Simulation summary

α-cristobalite SiO2(101) with 4.9 single silanols per nm², Si atom (in ClH2OSi; bonded to H, O and Cl, and to O of the surface) of the adsorbed product of the step O-SiHCl2* + H2O → O-SiHCl(OH)* + HCl (earlier: SiHCl3 binds at O-H and loses Cl as HCl), coverage 0.61 per nm²
functional: PBEsol ΔSCF on r2SCAN+rVV10 geometries
remark: not checked against measurements; the product may have lower forms
Si 2p3/2 binding energy shift vs. gaseous SiHCl3 (reference Si bonded to H and 3 Cl): -1.07 eV

clean Si(100)-p(2×2) with buckled dimers, Si atom (in SiH3; bonded to 3 H, and to Si of the surface) of reacted SiH3(NMe2) (split into SiH3 (on Si) and C2H6N (on Si)), adsorption density 0.85 nm⁻²
functional: r2SCAN ΔSCF on r2SCAN+rVV10 geometries
remark: not checked against measurements; other products may be lower
core-level Si 2p3/2 binding-energy shift (relative to Si bonded to 3 H and N in gaseous SiH3(NMe2)): -1.73 eV
initial-state part of the Si 2p3/2 shift (relative to Si bonded to 3 H and N in gaseous SiH3(NMe2)): 0.54 eV
final-state (screening) part of the Si 2p3/2 shift (relative to Si bonded to 3 H and N in gaseous SiH3(NMe2)): -2.27 eV

(2×2)-O/Ru(0001) (0.25 ML, hcp hollow), Si atom (bonded to N and 3 C; one of 2 alike) of intact adsorbed SiMe3(NHSiMe3), adsorption density 0.99 nm⁻²
functional: PBEsol ΔSCF on r2SCAN+rVV10 geometries
remark: not checked against measurements; the hole is probably overscreened in this small cell
core-level Si 2p3/2 binding-energy shift (relative to Si bonded to N and 3 C in gaseous SiMe3(NHSiMe3), after adding the adsorbate-free surface's work function): -0.15 eV

bare Ir(111), Si atom (bonded to 2 F, and to 2 Ir of the surface) of intact adsorbed SiF2, coverage 0.98 per nm²
functional: RPBE ΔSCF on r2SCAN+rVV10 geometries
remark: not checked against measurements
ΔEB(Si 2p3/2) relative to Si bound to 2 F in SiF2(g), with the adsorbate-free work function φ added to the Fermi-referenced EB: -4.10 eV

bare GaN(10-10), Si atom (in C2H6ClSi; bonded to 2 C and Cl, and to N of the surface) of reacted SiMe3Cl (split into C2H6ClSi (on Ga and N) and CH3 (on Ga)), coverage 1.01 per nm²
functional: r2SCAN ΔSCF on r2SCAN+rVV10 geometries
remark: not checked against measurements; other products may be lower
Si 2p3/2 core-level shift with respect to Si bound to 3 C and Cl in gaseous trimethylchlorosilane: -0.17 eV
initial-state part of the Si 2p3/2 shift (relative to Si bonded to 3 C and Cl in gaseous SiMe3Cl): 1.30 eV
final-state (screening) part of the Si 2p3/2 shift (relative to Si bonded to 3 C and Cl in gaseous SiMe3Cl): -1.47 eV

clean β-Si3N4(0001) surface, Si atom (bonded to 4 Cl, and to N of the surface) of intact adsorbed SiCl4, adsorption density 0.67 nm⁻²
functional: PBEsol ΔSCF on r2SCAN+rVV10 geometries
remark: not checked against measurements; the surface is metastable, as it has a lower form; at best metastable, as a reacted form is lower; less sure, as electrons probably drifted into a level that the hole pulls down
Si 2p3/2 binding energy shift relative to Si bonded to 4 Cl in gas-phase SiCl4: -0.41 eV

pristine (0001) facet of α-phase Al2O3, Si atom (in SiH3; bonded to 3 H, and to O of the surface) of reacted SiH4 (split into SiH3 (on Al and O) and H (on Al)), adsorption density 0.73 nm⁻²
functional: r2SCAN ΔSCF on r2SCAN+rVV10 geometries
remark: not checked against measurements; other products may be lower
Si 2p3/2 binding energy shift relative to Si bonded to 4 H in gas-phase SiH4: -0.02 eV
Si 2p3/2 BE shift, initial-state part (reference: Si bonded to 4 H in gas-phase SiH4): 1.40 eV
Si 2p3/2 BE shift due to final-state effects, referenced to Si with 4 bonded H neighbors in SiH4 vapor: -1.42 eV

bare Pt(111), Si atom (in C3H9Si; bonded to 3 C, and to Pt of the surface) of the adsorbed product of the step SiMe3(NMe2) → SiMe3* + NMe2*, coverage 0.94 per nm²
functional: RPBE ΔSCF on r2SCAN+rVV10 geometries
remark: not checked against measurements; the program warned about the relaxation's electronic state; the product may have lower forms
core-level Si 2p3/2 binding-energy shift (relative to Si bonded to N and 3 C in gaseous SiMe3(NMe2), after adding the adsorbate-free surface's work function): -1.02 eV

W(110) (clean surface), Si atom (bonded to N and 3 C) of intact adsorbed SiMe3(NMe2), adsorption density 0.88 nm⁻²
functional: RPBE ΔSCF on r2SCAN+rVV10 geometries
remark: not checked against measurements
core-level Si 2p3/2 binding-energy shift (relative to Si bonded to N and 3 C in gaseous SiMe3(NMe2), after adding the adsorbate-free surface's work function): 0.17 eV

bare Co(0001), Si atom (in C3H7ClSi; bonded to C and Cl, and to 2 Co of the surface) of reacted Si(nPr)Cl3 (split into C3H7ClSi (on Co) and 2 × Cl (on Co)), coverage 1.19 per nm²
functional: r2SCAN ΔSCF on r2SCAN+rVV10 geometries
remark: not checked against measurements; other products may be lower
core-level Si 2p3/2 binding-energy shift (relative to Si bonded to C and 3 Cl in gaseous Si(nPr)Cl3, after adding the adsorbate-free surface's work function): -4.15 eV
initial-state part of the Si 2p3/2 shift (relative to Si bonded to C and 3 Cl in gaseous Si(nPr)Cl3, after adding the adsorbate-free surface's work function): -0.87 eV
final-state (screening) part of the Si 2p3/2 shift (relative to Si bonded to C and 3 Cl in gaseous Si(nPr)Cl3, after adding the adsorbate-free surface's work function): -3.28 eV

clean (010)-oriented NiSi surface (Pnma convention, b shorter than a and c), Si atom (bonded to 4 Cl, and to Si of the surface) of intact adsorbed SiCl4, adsorption density 0.89 nm⁻²
functional: r2SCAN ΔSCF on r2SCAN+rVV10 geometries
remark: not checked against measurements; the thin slab distorts; the surface is metastable, as it has a lower form; at best metastable, as a reacted form is lower
ΔEB(Si 2p3/2) relative to Si bound to 4 Cl in SiCl4(g), with the adsorbate-free work function φ added to the Fermi-referenced EB: -3.52 eV
Si 2p3/2 BE shift due to initial-state effects, relative to Si with bonds to 4 Cl in SiCl4 vapor, with the adsorbate-free surface's WF added: -0.55 eV
Si 2p3/2 binding-energy shift due to final-state effects, relative to silicon bonded to 4 chlorine atoms in gaseous SiCl4, after adding the work function of the surface without adsorbates: -2.97 eV

bare TiN(100), Si atom (bonded to O and 3 C) of intact adsorbed SiMe3(OMe), coverage 0.86 per nm²
functional: PBEsol ΔSCF on r2SCAN+rVV10 geometries
remark: not checked against measurements; the hole is probably overscreened in this small cell
core-level Si 2p3/2 binding-energy shift (relative to Si bonded to O and 3 C in gaseous SiMe3(OMe), after adding the adsorbate-free surface's work function): -0.77 eV